At the HSE06 level, a substitutional Cu impurity at the Ge site in La4GeAs2 in I-42d, No. 122 (1 in 4) shows a ΔE_sub of 2.25 eV.

According to r²SCAN, Pb substituting for As (4-fold site) in La2Rh4NiAs3 in C222 (1 in 9) has a density of electronic states g(E) within roughly 0.4 eV on either side of the Fermi level of 0.734 states/eV per atom, an electron spin polarization in an energy window around EF of -15.56 %, a net magnetic moment of the simulation cell (spin only) of 2.284 μB and a largest local magnetic moment (spin contribution) of 0.602 μB.

According to SevenNet-l3i5 (machine-learned potential), a neutral vacancy on the Cu sublattice (next to 2 Au and 6 Sn) in Au2Cu3InSn6 in P-3m1, No. 164 (36-atom cell, from the pure elements) has a formation enthalpy of 0.17 eV.

According to r²SCAN+SOC, the (001) surface plane of La2Au in Pnma, No. 62 (4.7 Å film) (remark: doubtful: it includes the strain energy of another functional's geometry) has a surface formation energy of 0.74 J m⁻².